DFT results

BiBa₂SbO₆ [Fm3̄m] was studied in r²SCAN, where its mean Bader charge (Ba) equals 1.60 e, its mean Bader charge (Bi) equals 2.02 e, its mean Bader charge (Sb) equals 3.01 e and its mean Bader charge (O) equals -1.37 e.
Ir₂BaSi₉ [C2/c] was studied in r²SCAN, where its mean Bader charge (Ba) equals 1.32 e, its mean Bader charge (Ir) equals -1.65 e and its mean Bader charge (Si) equals 0.22 e.
Within r²SCAN+rVV10, C12H8Cl2N2O5 [Cc] is found to have a mean Bader charge (C) of 0.53 e, a mean Bader charge (H) of 0.36 e, a mean Bader charge (O) of -1.21 e, a mean Bader charge (N) of -1.35 e and a mean Bader charge (Cl) of -0.24 e.
Within r²SCAN, ZnPd₃Ba₄ [Pmm2] is found to have a mean Bader charge (Ba) of 1.11 e, a mean Bader charge (Pd) of -1.26 e and a mean Bader charge (Zn) of -0.68 e.
ZnRu₄Ti₅ [P4/mmm] was studied in r²SCAN, where its mean Bader charge (Ti) equals 1.40 e, its mean Bader charge (Ru) equals -1.50 e and its mean Bader charge (Zn) equals -0.99 e.
VFe2B4 [Immm] was studied in r²SCAN, where its mean Bader charge (V) equals 1.33 e, its mean Bader charge (Fe) equals 0.53 e and its mean Bader charge (B) equals -0.60 e.
Within r²SCAN, Al₄PdIr [C2/m] is found to have a mean Bader charge (Ir) of -4.03 e, a mean Bader charge (Pd) of -2.47 e and a mean Bader charge (Al) of 1.62 e.
α-MnTe [P63/mmc] was studied in r²SCAN, where its mean Bader charge (Mn) equals 1.01 e and its mean Bader charge (Te) equals -1.01 e.
GaCoTlO₄ [Imma] was studied in r²SCAN+U, where its mean Bader charge (Tl) equals 1.62 e, its mean Bader charge (Co) equals 1.40 e, its mean Bader charge (Ga) equals 1.92 e and its mean Bader charge (O) equals -1.23 e.
Sn₂MgLa [I4̄2m] was studied in r²SCAN, where its mean Bader charge (La) equals 1.34 e, its mean Bader charge (Mg) equals 1.41 e and its mean Bader charge (Sn) equals -1.38 e.
Bi₂Ge₃O₉ [P6₃/m] was studied in r²SCAN, where its mean Bader charge (Bi) equals 2.06 e, its mean Bader charge (Ge) equals 2.49 e and its mean Bader charge (O) equals -1.29 e.
Within r²SCAN+rVV10, BiSn [Imm2] is found to have a mean Bader charge (Sn) of 0.11 e and a mean Bader charge (Bi) of -0.11 e.